DFT results

formula  symmetry  case  method  remark  cleavage energy [J/m²]
monoclinic indium monoselenide  -  2D sheet, 1 monolayer  r2SCAN+D3(BJ)  -  0.37
rhombohedral boron nitride  -  2D sheet, 2 ML  rev-vdW-DF2  -  0.38
orthorhombic thallium fluoride  Pbcm, No. 57  2D sheet, 2 ML  rev-vdW-DF2  -  0.23
ordered Hf0.8Zr0.2Se2  C2/m, No. 12  2D sheet, 1 monolayer  r2SCAN+D3(BJ)  -  0.34
CdCl2  P-4m2  sheet, 2 layers  r2SCAN+rVV10  doubtful: the cell may not be fully relaxed  0.22
indium monotelluride  P-6m2, No. 187  2D sheet, 1 monolayer  SevenNet-0+D3(BJ) (machine-learned potential)  -  0.33
titanium oxybromide  Pmmn, No. 59  2D sheet, 2 ML  r2SCAN+rVV10  doubtful  0.24
SnSSe  P2_1/m, No. 11  2D sheet, 1 monolayer  PBE+D3(BJ)  -  0.33
ZrSSe  P-3m1, No. 164  2D sheet, 2 ML  PBE+D3(BJ)  -  0.48
InGaSSe  P3m1  sheet, 3 layers  PET-OMat-S+D3(BJ) (machine-learned potential)  -  0.30
WSTe  P6_3mc, No. 186  2D sheet, 4 ML  PET-MAD-S 1.6+D3(BJ) (machine-learned potential)  -  0.52
GaAlO3  R3m, No. 160  2D sheet, 1 monolayer  PBE+D3(BJ)  -  0.70
hexagonal graphite (carbon)  -  2D sheet, 4 ML  rev-vdW-DF2  -  0.41
BiSb3Se4Te2  Pm, No. 6  2D sheet, 1 monolayer  PET-MAD-S 1.6+D3(BJ) (machine-learned potential)  -  0.35
1T-ferrous chloride  -  2D sheet, 1 monolayer  LDA  -  0.16
BiSbSe3  R3m  sheet, 2 layers  PET-OMat-S+D3(BJ) (machine-learned potential)  -  0.37
MoSeTe  R3m, No. 160  2D sheet, 4 ML  PBE+D3(BJ)  -  0.70
yttrium oxyiodide  P4/nmm, No. 129  2D sheet, 1 monolayer  PBE+D3(BJ)  -  0.30
ordered Zr0.5Ti0.5Br  P3m1, No. 156  2D sheet, 3 ML  PBE+D3(BJ)  -  0.38
arsenolamprite (arsenic)  -  2D sheet, 2 ML  rev-vdW-DF2  -  0.53
3R-MoS2  R3m  sheet, 5 layers  PET-MAD-S 1.6+D3(BJ) (machine-learned potential)  -  0.53
3R-tungsten disulfide  -  2D sheet, 5 ML  vdW-DF-cx  -  0.39
TiSnS4  P2/m, No. 10  2D sheet, 2 ML  LDA  -  0.30
TiS2  P-3m1  sheet, 4 layers  PBE+D3(BJ)  -  0.57
BiSbTe3  R3m, No. 160  2D sheet, 2 ML  PBE+D3(BJ)  -  0.47
BiSbS3  P2_1/m, No. 11  2D sheet, 3 ML  r2SCAN+D3(BJ)-ATM  -  0.22
WMoSe3Te  Pmn21  sheet, 2 layers  PET-OMat-S+D3(BJ) (machine-learned potential)  -  0.59
NbBiCl  P3m1, No. 156  2D sheet, 3 ML  PBE+D3(BJ)  -  0.49
ZrSn3Se8  P-3m1, No. 164  2D sheet, 2 ML  PET-OMat-S+D3(BJ) (machine-learned potential)  -  0.39
HfSnS2Se2  Pm, No. 6  2D sheet, 3 ML  PBE+D3(BJ)  -  0.37
Sb4SSe2Te3  Cm, No. 8  2D sheet, 2 ML  PBE+D3(BJ)  -  0.43
InGaSeTe  R3m, No. 160  2D sheet, 2 ML  PBE+D3(BJ)  -  0.33